Calculated properties

We ran r2SCAN + spin-orbit coupling + Boltzmann transport with a constant mean free path on HfSiSe (P4/nmm) (r2SCAN structure) (remark: not checked against measurements) and found that its transverse ordinary magnetoresistance Δρ/ρ0 (three-axis mean, B × mean free path = 100 T·nm) is 5.1 %, its transverse ordinary magnetoresistance Δρ/ρ0 (three-axis mean, B × mean free path = 1000 T·nm) is 140 %, its longitudinal orbital magnetoresistance Δρ/ρ at Bℓ = 100 T nm, averaged over three axes is 2.9 % and its longitudinal orbital magnetoresistance Δρ/ρ at Bℓ = 1000 T nm, averaged over three axes is 38 %.
We ran DFT-LDA on Sr3Ti2O7 in the Ruddlesden-Popper structure ((001) film clamped to the lattice of SrRuO3, space group I4/mmm, the ideal Ruddlesden-Popper cell's axes a ≤ b) (remark: not checked against measurements) and found that its unit-cell edge length a is 3.864 Å, its b-axis lattice constant is 3.864 Å, its c lattice parameter is 19.982 Å, its unit-cell volume per formula unit (V/Z) is 149.19 Å3 and its average inter-octahedral bond angle at the shared anions is 178.4 degrees.
We ran HSE06 on r2SCAN geometries on an O atom (bonded to 1 In, 2 Ga and 1 Zn; to 1 In and 2 Ga without the defect; 4.00 Å from the defect) at an O vacancy holding one H (charge -1; as H on metal; the missing O was bonded to 2 Ga and 1 Zn; nearest metals Ga at 1.6 Å, Zn at 2.0 Å, In at 3.0 Å, Zn at 3.2 Å and Zn at 3.4 Å) in a-InGaZnO (In:Ga:Zn = 1:1:2) (remark: such values missed their lab check; a learned potential made the glass; it may ionize in a larger cell; metals trap two of the electrons, and in HSE06 such forms are almost never as stable as charge +1; includes a lasting rearrangement of the glass; the sign means little, as η is near 1) and found that its C_Q (e²qQ/h) of ¹⁷O is -4.08 MHz.
We ran HSE06 hybrid DFT on a Si dangling bond (backed by two Si and one O) with added H near the interface of HfO2/SiO2 on Si(001) (distance from interface 4 0.5 Å, within Si, underside (001) face adjoining SiO2) (remark: one site in one model; a lower structure may be missing; this method missed its lab check) and found that its energy gained on binding H from an interstitial site 6.5 Å deep in the Si (positive if bound), with EF at the Si valence-band maximum is 1.96 eV, its binding energy relative to interstitial H at a depth of 6.5 Å in the Si (positive if bound) with the Fermi level at Si midgap is 2.77 eV and its BE vs. interstitial H at depth 6.5 Å in Si (EF at Si CB edge, positive = bound) is 2.62 eV.
We ran HSE06 + Boltzmann transport with a constant mean free path on LuAg2 (I4/mmm, tetragonal) (r2SCAN-optimized geometry) (remark: the same calculation in r2SCAN missed its lab check) and found that its low-field Hall coefficient R0 for H ∥ a at T = 295 K is -2.74 ×10⁻¹⁰ m³/C, its RH (ordinary, B → 0, B ∥ c, T = 295 K, negative if electron-like) is 3.23 ×10⁻¹⁰ m³/C and its orientationally averaged weak-field ordinary Hall coefficient at 295 K is -0.748 ×10⁻¹⁰ m³/C.
When interstitial magnesium in monoclinic HfO2 (minimum-energy geometry along the jump path) is calculated with HSE06 hybrid DFT (remark: a rival form or path lies close; not checked against measurements), the defect relaxation volume in charge state +2 at EF = E_VBM is 7.1 Å3 and the relaxation volume (charge state +2, electron reservoir at the CBM) is 7.2 Å3.
When an ordered monolayer of the phosphonic acid C11H25O3P (R-PO(OH)2 → RPO3H* + H*, R = undecyl, H* on a surface anion) on unfunctionalized Cu2O(111) is calculated with BEEF-vdW on rev-vdW-DF2 geometries (remark: this kind of calculation missed its lab check; a non-stoichiometric surface may be more stable; at one density or more, not every molecule is bonded to the surface; at one density or more, protons moved, so the layer isn't quite the equation's product; at one density or more, includes a rearrangement of the surface), the grafting density that minimizes the energy per molecule (candidates 3.23 and 4.84) is 3.23 molecules/nm².
We ran GGA-PBEsol on Co on C's site in C (Fd-3m) (charge +1) (remark: from a small supercell, whose images affect the defect strongly) and found that its distance between Co and its 4 nearest C neighbours is 1.73 Å and its Co–C bond-stretching stiffness for each of the 4 C atoms closest to Co is 25.3 eV/Å².
When the reactant complex of the gas-phase ligand exchange Rh(cod)Cp + AlH3 → RhH(cod) + AlH2Cp (singlet; cod: 1,5-cyclooctadiene) is calculated with ωB97X-D3(BJ), the length of the Rh–C bond that is cleaved in the reaction is 2.20 Å, the Mayer bond order (MBO) of the Rh–C bond cleaved during the reaction is 2.03, the length of the Al–H bond that is cleaved in the reaction is 1.61 Å, the Mayer bond order (MBO) of the Al–H bond cleaved during the reaction is 0.92, the d(Rh–H) for the bond formed by the reaction is 3.41 Å and the Mayer bond order of the Rh–H bond formed in the reaction is 0.04.
When Pca2₁ ZrO2 with 3.12% Sr on cation sites, compensated by vacancies on 1.56% of O sites ((001) thin film, in-plane biaxial strain +2%, one Zr31SrO63 quasirandom supercell, homogeneous ferroelectric switching along the polar/spacer layer-exchange path) is calculated with GGA-PBEsol (remark: not checked against measurements), the polarization switching barrier is 18.2 meV per formula unit, the reaction energy of polarization switching, E_final − E_initial, without dopant rearrangement is 13.4 meV per formula unit and the ½ΔP on switching, c-axis component is 42.0 μC cm⁻².
We ran PBEsol (partly with r2SCAN force constants) + T-matrix and Boltzmann transport on interstitial C in diamond cubic Si (Fd-3m) (neutral, 1e20 defects/cm³) (remark: the same calculation in r2SCAN missed its lab check; rough, as its electronic state depends on the k-points; rough, as it relaxed to another structure than r2SCAN's; that move may be an artifact of one k-point; rough, as its distortion may be an artifact of one k-point) and found that its lattice thermal conductivity κL at 200 K is 65.2 W/(m K), its lattice thermal conductivity κL at 400 K is 39.0 W/(m K) and its lattice thermal conductivity κL at 600 K is 28.5 W/(m K).
When the initial uptake of AsH3 with no inhibitor on bare Si(100), with buckled dimers (p(2×2)) versus dried amorphous SiO2, with strained, exposed Si and 1.4 free OH per nm² (gas-phase precursor at a pressure of 10 Pa) is calculated with transition-state theory on HSE06-D3(BJ)//r2SCAN+rVV10 (no better than guessing on published processes) (remark: r2SCAN+rVV10 missed its lab check on sticking probabilities; first steps on ideal surfaces, not a film's selectivity; one patch of a glass that a learned potential made; the slab has a lower form; this approach missed its lab check on selectivity), the log10 of the uptake rate on bare Si over that on dried SiO2 (400 °C) is 7.7 and the log10 of the uptake rate on bare Si over that on dried SiO2 (500 °C) is 6.6.